Relaxed structures from a DFT study of O on P's site at the P core of the perfect 60° dislocation in InP (F-43m)

They can include metastable forms and reference structures, such as a clean host or a free molecule. Learned potentials proposed many of the starting structures, and made any amorphous part.

The defect in the dipole's cell (In288OP287, charge +1), relaxed in r2SCAN:
576
Lattice="19.6787 -20.5315 -0.9592 23.5939 20.5315 0.4259 0 0 16.707" pbc="T T T"
P 23.93 -3.85 -0.061
In 19.039 -2.979 -0.064
In 26.342 -2.99 -0.056
P 16.692 -3.891 0.049
P 21.715 -7.259 0.125
P 29.093 -7.195 0.137
In 24.121 -6.411 0.091
P 31.577 -3.57 0.092
P 21.508 -17.531 0.211
In 23.963 -16.656 0.203
P 24.135 -14.091 0.223
In 26.583 -13.266 0.228
P 26.645 -10.679 0.191
In 21.782 -9.819 0.201
In 29.08 -9.81 0.216
In 16.917 -6.427 0.208
In 31.52 -6.228 0.192
In 16.804 -16.68 0.271
P 16.95 -14.126 0.339
In 19.345 -13.242 0.264
P 19.381 -10.685 0.262
P 11.396 -0.728 0.283
In 14.633 -9.852 0.4
P 14.558 -7.323 0.409
In 34.206 -2.89 0.408
P 12.243 -10.685 0.54
In 11.921 -3.188 0.47
In 9.84 -6.349 0.644
P 42.133 -0.463 0.585
In 37.467 0.445 0.617
O 9.836 -4.112 0.713
P 34.996 -0.409 0.695
P 7.473 -7.234 0.761
P 37.996 2.968 0.771
In 5.327 -2.928 0.93
In 33.447 4.075 0.943
In 35.852 7.324 0.892
P 33.44 6.584 1.003
P 6.003 -0.443 1.14
In 1.307 0.471 1.106
P 31.09 3.194 1.071
In 31.064 10.753 1.106
In 8.511 0.402 1.164
P 9.203 2.891 1.19
In 28.677 7.389 1.176
P 28.661 9.924 1.206
In 11.794 3.601 1.288
P 11.771 6.244 1.258
P 26.329 6.442 1.303
In 14.188 7.202 1.32
P 14.209 9.819 1.256
P 21.485 9.811 1.341
In 16.645 10.67 1.324
In 23.882 10.69 1.306
P 23.95 13.249 1.345
P 16.728 13.255 1.326
In 26.34 14.151 1.297
P 16.853 2.943 1.446
In 26.453 3.892 1.356
P 19.113 6.384 1.381
In 21.516 7.248 1.368
In 19.174 14.095 1.366
P 19.407 16.659 1.434
P 26.535 16.701 1.393
In 21.866 17.548 1.438
P 14.919 -0.559 1.477
P 24.113 2.966 1.468
In 19.261 3.818 1.472
In 17.268 0.395 1.633
P 22.162 -0.463 1.722
P 29.321 -0.418 1.712
In 24.526 0.431 1.709
P 20.271 -3.852 2.042
In 22.657 -2.99 2.001
In 31.419 0.866 2.019
P 27.679 -3.805 2.069
In 15.418 -3.019 2.08
In 30.121 -2.895 2.117
P 25.377 -7.249 2.192
In 20.493 -6.402 2.206
In 27.8 -6.384 2.209
In 20.349 -16.658 2.306
P 20.522 -14.101 2.348
In 22.94 -13.234 2.314
P 22.993 -10.669 2.291
P 30.279 -10.731 2.318
In 25.416 -9.825 2.274
P 18.113 -7.277 2.299
P 32.733 -7.165 2.304
P 17.931 -17.569 2.352
In 15.807 -13.235 2.438
In 18.195 -9.825 2.356
P 15.811 -10.697 2.478
In 13.38 -6.515 2.521
In 35.205 -6.388 2.452
P 13.119 -4.001 2.518
P 35.396 -3.808 2.504
In 11.022 -9.836 2.606
In 37.914 -2.988 2.568
P 10.983 -7.299 2.678
In 8.898 -3.252 2.709
P 38.56 -0.478 2.699
In 41.012 0.434 2.681
In 34.044 0.689 2.825
In 6.284 -6.45 2.871
P 6.473 -3.921 2.921
In 36.944 3.936 2.873
P 34.554 3.172 3.009
P 37.007 6.466 2.963
In 32.259 7.391 3.104
P 9.569 -0.801 3.188
P 2.435 -0.423 3.193
In 4.896 0.472 3.232
P 5.468 2.994 3.249
In 29.914 4.06 3.17
P 29.87 6.571 3.25
P 32.217 9.909 3.181
In 7.981 3.787 3.28
P 8.104 6.371 3.282
In 10.568 7.179 3.334
In 13.006 10.741 3.33
In 27.45 10.727 3.305
P 13.144 2.837 3.396
P 27.647 3.016 3.449
P 15.453 6.368 3.425
In 25.115 7.282 3.393
P 17.863 9.811 3.418
P 25.074 9.833 3.385
In 20.283 10.668 3.43
P 27.487 13.266 3.368
In 22.782 14.114 3.443
In 13.583 0.265 3.451
In 15.56 3.783 3.504
In 22.894 3.84 3.543
P 22.736 6.396 3.458
In 17.876 7.234 3.461
P 20.366 13.235 3.452
P 23.016 16.671 3.521
In 25.432 17.595 3.5
P 20.515 2.963 3.579
P 18.537 -0.459 3.765
P 25.759 -0.471 3.832
In 20.913 0.42 3.776
In 28.076 0.502 3.761
P 23.928 -3.851 4.114
In 19.011 -2.98 4.093
In 26.341 -2.991 4.12
P 16.653 -3.881 4.189
P 21.713 -7.258 4.302
P 29.093 -7.195 4.314
In 24.12 -6.412 4.268
P 31.577 -3.569 4.269
P 21.509 -17.532 4.39
In 16.804 -16.679 4.449
In 23.967 -16.659 4.383
P 24.136 -14.094 4.402
In 26.585 -13.267 4.408
In 19.344 -13.242 4.442
P 19.38 -10.685 4.441
P 26.646 -10.68 4.37
In 21.781 -9.819 4.379
In 29.08 -9.809 4.394
In 16.908 -6.416 4.381
In 31.52 -6.227 4.369
P 11.42 -0.635 4.373
P 16.948 -14.125 4.517
In 14.622 -9.854 4.576
P 14.555 -7.324 4.598
In 34.207 -2.889 4.586
P 12.221 -10.659 4.682
In 12.054 -3.083 4.672
In 9.825 -6.619 4.84
P 42.136 -0.462 4.764
In 37.467 0.446 4.795
P 7.411 -7.33 4.943
P 9.789 -4.131 4.891
P 34.996 -0.408 4.872
P 37.995 2.969 4.947
In 5.443 -2.936 5.058
In 33.446 4.078 5.117
In 35.845 7.345 5.053
P 31.089 3.194 5.245
P 33.437 6.587 5.176
P 6.065 -0.449 5.298
In 8.612 0.318 5.294
In 1.311 0.47 5.288
P 9.218 2.851 5.348
In 31.009 10.686 5.29
P 11.774 6.245 5.434
In 28.657 7.353 5.353
P 14.21 9.823 5.434
P 28.615 9.878 5.385
In 11.794 3.601 5.457
In 26.444 3.876 5.533
P 26.309 6.422 5.479
In 14.189 7.206 5.498
In 21.522 7.253 5.545
P 21.491 9.816 5.516
In 16.646 10.673 5.501
In 23.89 10.695 5.481
P 16.729 13.258 5.504
P 23.963 13.254 5.518
In 19.176 14.097 5.544
In 26.357 14.157 5.471
P 26.614 16.704 5.54
P 16.86 2.957 5.624
P 24.104 2.957 5.644
In 19.268 3.826 5.649
P 19.118 6.391 5.558
P 19.409 16.661 5.614
In 21.868 17.548 5.62
P 14.925 -0.55 5.658
In 17.269 0.41 5.814
P 22.157 -0.466 5.899
P 29.32 -0.419 5.888
In 24.522 0.423 5.886
P 20.255 -3.851 6.204
P 27.677 -3.807 6.245
In 22.645 -2.994 6.17
In 31.419 0.865 6.193
In 15.499 -3.001 6.29
In 30.119 -2.896 6.294
P 25.376 -7.252 6.369
In 20.486 -6.4 6.381
In 27.799 -6.386 6.386
P 17.93 -17.568 6.53
In 20.35 -16.66 6.485
P 20.521 -14.102 6.526
In 22.94 -13.237 6.492
P 22.992 -10.671 6.469
P 30.28 -10.732 6.495
In 18.186 -9.82 6.529
In 25.417 -9.828 6.452
P 18.105 -7.272 6.471
P 32.734 -7.164 6.481
In 15.801 -13.234 6.614
In 35.206 -6.386 6.63
P 15.803 -10.695 6.654
In 13.362 -6.48 6.695
P 13.22 -3.959 6.718
P 35.399 -3.806 6.683
In 37.92 -2.986 6.75
In 11.045 -9.906 6.817
P 11.016 -7.397 6.9
P 38.56 -0.474 6.878
In 41.013 0.434 6.859
In 34.043 0.69 7.001
In 36.94 3.944 7.043
In 6.283 -6.448 7.051
In 8.779 -3.182 7.063
P 36.999 6.476 7.128
P 6.383 -3.915 7.163
P 34.552 3.173 7.183
In 29.911 4.049 7.348
In 32.254 7.376 7.284
P 2.463 -0.429 7.36
In 4.933 0.451 7.392
P 5.479 2.98 7.421
In 7.994 3.764 7.438
P 29.865 6.558 7.428
P 32.217 9.889 7.357
P 9.528 -0.747 7.451
P 8.11 6.355 7.452
In 10.569 7.178 7.509
In 13.007 10.742 7.508
In 27.44 10.723 7.486
P 27.481 13.261 7.549
In 13.569 0.266 7.627
P 13.14 2.841 7.571
P 27.642 3.008 7.626
P 15.454 6.371 7.603
P 22.733 6.394 7.636
In 17.877 7.236 7.637
In 25.111 7.278 7.572
P 17.866 9.813 7.594
P 25.066 9.829 7.565
In 20.286 10.67 7.606
P 20.373 13.237 7.627
In 22.791 14.116 7.615
In 25.479 17.586 7.649
In 15.557 3.786 7.68
In 22.895 3.839 7.721
P 23.048 16.671 7.685
P 20.515 2.965 7.757
P 18.541 -0.458 7.944
In 28.073 0.495 7.938
P 25.755 -0.475 8.009
In 20.915 0.423 7.954
P 23.919 -3.851 8.287
In 19.049 -2.975 8.287
In 26.335 -2.995 8.295
In 24.117 -6.412 8.443
P 16.704 -3.879 8.397
P 31.576 -3.571 8.445
P 26.647 -10.691 8.545
P 21.709 -7.257 8.476
P 29.093 -7.198 8.491
In 31.519 -6.229 8.546
P 21.516 -17.54 8.563
In 16.799 -16.677 8.625
In 23.975 -16.67 8.555
P 24.14 -14.103 8.577
In 26.591 -13.283 8.581
In 19.339 -13.239 8.616
P 19.373 -10.682 8.615
In 21.776 -9.818 8.553
In 29.08 -9.814 8.571
In 16.909 -6.417 8.563
P 11.421 -0.635 8.582
P 16.943 -14.123 8.693
In 14.622 -9.847 8.755
P 14.552 -7.316 8.767
In 12.057 -3.082 8.827
In 34.205 -2.888 8.762
P 12.24 -10.703 8.891
P 42.147 -0.464 8.936
In 9.821 -6.613 9.003
P 34.994 -0.406 9.049
In 37.463 0.454 8.97
P 7.41 -7.336 9.119
P 37.987 2.98 9.123
P 9.796 -4.126 9.151
In 35.854 7.311 9.245
In 5.374 -2.936 9.282
In 33.444 4.07 9.296
P 31.088 3.185 9.423
P 33.438 6.576 9.356
P 6.051 -0.454 9.493
In 8.58 0.376 9.514
In 1.327 0.458 9.455
P 9.216 2.885 9.545
In 28.655 7.35 9.529
In 31.012 10.68 9.46
In 11.797 3.605 9.636
P 11.775 6.249 9.611
P 14.212 9.825 9.611
P 28.616 9.875 9.561
In 26.444 3.874 9.71
P 19.114 6.389 9.735
P 26.308 6.419 9.657
In 14.19 7.209 9.675
In 21.518 7.25 9.722
P 21.486 9.813 9.695
In 16.649 10.674 9.678
In 23.882 10.691 9.66
P 23.955 13.249 9.699
P 16.734 13.26 9.68
In 19.182 14.098 9.719
In 26.348 14.15 9.65
P 26.565 16.698 9.745
P 14.921 -0.555 9.833
P 16.855 2.955 9.8
P 24.103 2.956 9.822
In 19.263 3.824 9.827
P 19.429 16.661 9.787
In 21.898 17.544 9.789
In 17.264 0.406 9.989
P 22.156 -0.467 10.078
P 29.318 -0.423 10.065
In 24.521 0.423 10.064
P 20.269 -3.851 10.4
P 27.674 -3.809 10.419
In 22.656 -2.994 10.356
In 31.418 0.858 10.373
P 25.375 -7.253 10.542
In 15.499 -3.004 10.472
In 30.117 -2.899 10.469
P 22.991 -10.671 10.64
In 25.415 -9.829 10.622
In 20.489 -6.402 10.56
In 27.797 -6.387 10.561
P 17.931 -17.569 10.701
In 20.35 -16.661 10.653
P 20.52 -14.103 10.696
In 22.939 -13.237 10.662
P 30.28 -10.736 10.673
In 18.188 -9.821 10.71
P 18.109 -7.274 10.651
P 32.734 -7.166 10.658
In 15.8 -13.233 10.793
P 15.804 -10.694 10.831
In 35.206 -6.388 10.805
In 13.364 -6.479 10.868
P 13.217 -3.96 10.889
P 35.4 -3.807 10.855
In 37.921 -2.986 10.914
In 11.046 -9.906 10.999
P 38.561 -0.475 11.047
In 41.015 0.433 11.028
P 11.016 -7.397 11.07
In 6.284 -6.451 11.223
In 34.043 0.689 11.182
In 36.94 3.94 11.232
In 8.779 -3.18 11.298
P 37.001 6.471 11.33
P 6.385 -3.918 11.359
P 34.551 3.173 11.365
P 2.453 -0.43 11.547
In 29.913 4.047 11.525
In 32.255 7.374 11.46
P 32.218 9.887 11.531
P 9.53 -0.743 11.641
In 4.919 0.451 11.576
P 5.476 2.979 11.605
In 7.99 3.764 11.639
P 8.108 6.354 11.64
P 29.865 6.556 11.603
P 13.136 2.837 11.75
In 10.57 7.173 11.689
In 25.11 7.276 11.749
P 25.065 9.827 11.742
In 13.006 10.739 11.685
In 27.44 10.722 11.661
P 27.482 13.26 11.727
In 13.555 0.261 11.793
P 27.644 3.008 11.803
P 15.451 6.366 11.78
P 22.731 6.392 11.814
In 17.874 7.233 11.815
P 17.864 9.81 11.773
In 20.284 10.667 11.785
P 20.37 13.235 11.806
In 22.787 14.114 11.796
P 20.511 2.962 11.934
In 15.553 3.781 11.857
In 22.891 3.836 11.898
P 23.043 16.669 11.879
In 25.473 17.584 11.862
P 18.532 -0.462 12.122
In 20.909 0.419 12.131
In 28.074 0.495 12.115
P 25.757 -0.476 12.186
P 23.928 -3.853 12.469
In 19.036 -2.979 12.471
In 26.341 -2.995 12.473
In 24.12 -6.414 12.62
P 16.687 -3.88 12.591
P 31.577 -3.57 12.621
P 21.509 -17.532 12.738
In 23.966 -16.659 12.728
P 26.644 -10.68 12.72
In 21.78 -9.82 12.728
In 29.08 -9.81 12.746
P 21.713 -7.259 12.653
P 29.092 -7.195 12.667
In 16.915 -6.416 12.74
In 31.519 -6.228 12.722
In 16.804 -16.68 12.8
P 24.135 -14.094 12.751
In 26.584 -13.267 12.755
In 19.344 -13.243 12.791
P 19.38 -10.686 12.79
P 11.42 -0.631 12.782
P 16.948 -14.126 12.868
In 14.622 -9.851 12.932
P 14.559 -7.321 12.936
In 34.207 -2.89 12.936
In 12.062 -3.081 12.995
P 12.228 -10.668 13.094
P 42.135 -0.464 13.112
In 37.468 0.445 13.145
In 9.829 -6.614 13.169
P 34.997 -0.409 13.226
P 7.416 -7.335 13.292
P 37.995 2.967 13.301
P 9.807 -4.13 13.394
In 35.848 7.339 13.436
In 5.429 -2.949 13.497
In 33.446 4.078 13.477
P 33.438 6.586 13.537
In 1.31 0.469 13.63
P 31.089 3.197 13.605
In 31.013 10.681 13.63
P 6.036 -0.454 13.683
In 8.565 0.327 13.716
P 9.207 2.845 13.741
In 28.657 7.351 13.704
P 28.618 9.876 13.736
In 11.787 3.581 13.82
P 11.771 6.232 13.791
P 26.31 6.42 13.833
P 14.208 9.816 13.788
In 23.886 10.691 13.838
In 26.349 14.153 13.826
In 26.445 3.875 13.886
P 19.112 6.383 13.913
In 14.185 7.198 13.853
In 21.517 7.248 13.9
P 21.487 9.811 13.873
In 16.644 10.669 13.855
P 23.957 13.25 13.877
P 16.728 13.255 13.857
In 19.174 14.095 13.895
P 26.602 16.699 13.946
P 14.9 -0.566 14.016
P 16.849 2.944 13.977
P 24.105 2.956 13.998
In 19.258 3.817 14.004
P 19.408 16.659 13.962
In 21.867 17.547 13.963
P 29.321 -0.418 14.243
In 17.249 0.394 14.167
In 24.523 0.423 14.239
P 22.159 -0.468 14.252
In 22.657 -2.995 14.532
In 31.419 0.867 14.549
P 20.272 -3.854 14.576
P 27.679 -3.806 14.599
In 30.121 -2.895 14.647
P 25.377 -7.249 14.721
In 20.493 -6.404 14.737
In 27.799 -6.385 14.738
In 15.472 -3.006 14.669
In 20.349 -16.658 14.833
In 22.939 -13.234 14.841
P 22.992 -10.669 14.819
P 30.278 -10.733 14.848
In 25.416 -9.825 14.802
P 18.113 -7.279 14.826
P 32.732 -7.166 14.834
P 17.931 -17.569 14.88
P 20.521 -14.101 14.875
In 18.194 -9.826 14.884
In 15.807 -13.236 14.969
P 15.811 -10.698 15.005
In 13.38 -6.491 15.033
In 35.204 -6.389 14.982
P 35.395 -3.808 15.034
P 13.172 -3.979 15.082
In 37.914 -2.988 15.096
In 11.034 -9.844 15.205
P 38.56 -0.479 15.228
In 41.012 0.434 15.207
P 11.001 -7.311 15.284
In 6.27 -6.472 15.392
In 34.044 0.688 15.356
In 36.945 3.934 15.403
P 34.554 3.171 15.54
P 37.008 6.464 15.498
P 6.436 -3.947 15.594
In 8.842 -3.263 15.591
In 32.26 7.392 15.641
P 2.432 -0.424 15.719
In 29.914 4.061 15.705
P 32.222 9.91 15.709
In 4.891 0.473 15.75
P 5.466 2.994 15.779
In 7.977 3.789 15.802
P 8.102 6.371 15.81
P 29.871 6.572 15.782
In 27.446 10.718 15.839
P 9.497 -0.813 15.874
P 13.119 2.794 15.934
In 10.568 7.177 15.861
In 25.113 7.277 15.926
P 17.859 9.801 15.948
P 25.07 9.828 15.92
In 13.005 10.74 15.86
P 27.474 13.256 15.905
In 13.534 0.212 15.995
P 27.647 3.016 15.981
In 15.54 3.756 16.036
P 15.443 6.347 15.957
P 22.735 6.393 15.991
In 17.866 7.222 15.991
In 20.279 10.663 15.96
P 20.364 13.231 15.981
In 22.779 14.112 15.97
P 23.015 16.67 16.046
In 25.432 17.592 16.016
P 20.514 2.961 16.11
In 22.894 3.838 16.074
P 18.539 -0.464 16.292
In 20.914 0.419 16.305
In 28.076 0.502 16.292
P 25.76 -0.471 16.363
